r²SCAN+rVV10 gives a shorted capacitor of tetragonal (P4mm) PbTiO3 (001) between Pt(001) electrodes (17 cation planes thick, ending in TiO2, fcc Pt strained to fit the film, abrupt single-domain model, with Al in place of all the outermost cations at its top interface, polarized toward the top interface, reached by spontaneous reversal from the opposite polarity, at the interface that the polarization points away from) (remark: not checked against measurements; the film reconstructed here) a distance along the interface normal from the film's last cations to the 1st electrode layer of 2.32 Å, a buckling of the first electrode layer of 0.00 Å, a total Bader charge in the interface-side half of the electrode slab of 1.33 e/nm², an average net Bader charge of the outermost O in the film of -1.10 e and a maximum O–cation rumpling at the film's termination (positive for O outward) of 0.23 Å.